Computed values

crystal	case	functional	remark	passivation reaction energy (negative if exothermic) exchanging atoms with orthorhombic S8 and grey As (Fermi level at mid-gap of In0.5Ga0.5As) [eV]
As dangling bond (backed by one Al, one Ga and one In) with S in place of the As near the interface of Al2O3 on As-terminated In0.5Ga0.5As(001)	0.8 Å deep in In0.5Ga0.5As, measured from interface 2, its As-terminated (001) bottom face adjoining Al2O3	HSE06 hybrid DFT	one site in one model; the defect moves or rebonds away from this site; not checked against measurements	-0.95